[optB88-vdW] m-tantalum trisulphide, substitutional selenium impurity at the sulfur site (site 6 of 9), site fraction 1/36: N(E) within ~0.4 eV of EF = 0.126 states/eV per atom